## hydrogenated amorphous carbon (a-C:H) with 36% H (modelled as C96H54), reaction C-C + HBr → C-Br + H-C of one molecule with one C-C bond, at one 1.58 Å bond picked for a low transition state, with the attacked C bonded to 1 H and 2 C, and the leaving C to 4 C at angles of 91°, 113° and 133° to the bond
transition-state theory on r²SCAN+rVV10 results
remark: not checked against measurements; the glass is a bond-switching model; the highest of 2 saddles; no tunnelling or back reaction
log10 of the pre-exponential factor in s⁻¹ at 900 °C, including the zero-point contribution: 12.5

## SiO2/GaN(1-100) stack, N dangling bond (backed by three Ga) (charge -1; 0.8 Å into the GaN from the interface; nearest its centre are N at 0.0 Å, Ga at 1.8 Å and Ga at 1.8 Å) in a stack
PBEsol on HSE06 geometries results
remark: atoms' shifts narrowly missed their lab check; one small model of the interface
initial-state N 1s binding energy shift due to the defect, for a single atom 0.0 Å from the defect centre: -2.18 eV
defect-induced initial-state Ga 2p binding-energy shift averaged over 2 atoms 1.8 Å from the defect center: -1.03 eV
initial-state Ga 2p binding energy shift due to the defect, for a single atom 1.9 Å from the defect centre: -1.03 eV
defect-induced ΔEB(N 1s) (initial state, averaged over 2 atoms 3.1 Å from the defect center, lower of 2 distinct values there): -0.64 eV
initial-state N 1s core-level shift (CLS) in binding energy due to the defect for a single atom at 3.1 Å from its centre (higher in value of 2 inequivalent sites there): -0.54 eV
defect-induced ΔEB(N 1s) (initial state, averaged over 2 atoms 3.2 Å from the defect center, lower of 2 distinct values there): -0.59 eV

## HfZrO4 (Pc), aluminum-on-zirconium substitution neighboring a tantalum-on-hafnium substitution, polar orthorhombic phase, Hf and Zr in alternate (001) planes, charge +1, spin 1/2, about C1 symmetry, nucleus: Ta with 7 O at 1.93 to 2.22 Å, part of the defect, 3.25 Å from the atom with the most spin
DFT-HSE06 results
remark: transition-metal guests' couplings missed their lab check; a lower, rearranged state exists; the isotropic part lacks core polarization; in a test radical the isotropic part was over 25% off the all-electron value
¹⁸¹Ta anisotropic hyperfine parameter b (A∥ = a + 2b): 0.32 MHz

## the reaction Al(CH3)2Cl* → Al(CH3)2* + Cl* on Al-terminated Al3Ta(110) precovered with 8.6 CH3O per nm², 1.4 nm² cell
optB88-vdW//rev-vdW-DF2 results
remark: the same calculation in rev-vdW-DF2 missed its lab check on clean surfaces' barriers; the layer has a lower arrangement that the search missed; the saddle has no imaginary mode on a rigid slab; the surface itself rearranges; the layer rearranges into a higher form than its reference, and a lower one may exist; it binds differently on the clean surface; the clean surface's value is doubtful
change in apparent activation energy relative to the clean surface, both measured from the gas phase: 2.26 eV

## reaction of Rh(C5H7O2)(cod) with BCl3 in the gas phase to give Rh(cod)Cl and BCl2OC(CH3)(CHC(CH3)(O)), acac: acetylacetonate, cod: 1,5-cyclooctadiene
ωB97M-V//ωB97X-D3(BJ) results
remark: not checked against measurements
enthalpy of the singlet transition state for step 2 of 2 relative to the separated reactants at 298 K: -46.0 kJ/mol

## Ru at the coincidence interface of Ir(111) with N-terminated TiN(111), one solute atom per 1.02 nm², matched at 16:13 surface cells, rotated by 13.9°, TiN strained by 0.8% and 0.8%
DFT-PBEsol results
remark: the same calculation in r2SCAN missed its lab check; an idealized interface, with no sites tried inside the TiN
Rice-Wang change in work of separation per solute atom, solute on the TiN fracture surface (negative if embrittling): 1.31 eV

## CH* on Si-terminated tetragonal WSi2(112) with F* preadsorbed at 4.8 nm⁻², 1.24 nm² cell
RPBE//rev-vdW-DF2 results
remark: the same calculation in rev-vdW-DF2 missed its lab check on clean surfaces
ΔE_form (ref. CH4(g) and H2(g)): 1.29 eV

## reaction Ti(CH3)2Cp2* → Ti(CH2)(CH3)Cp2* + H* on Si/Ti-terminated C54-TiSi2(131) (axes a < b < c)
harmonic transition-state theory on rev-vdW-DF2 results
remark: this method missed its lab check on barriers; an adsorbate's ring lies on the surface, and has nearly left its metal; the barrier may be too low, as DFT didn't follow the whole path
common logarithm of the rate constant of the back reaction in s⁻¹ per site, at 300 °C and unit coverages: 5.5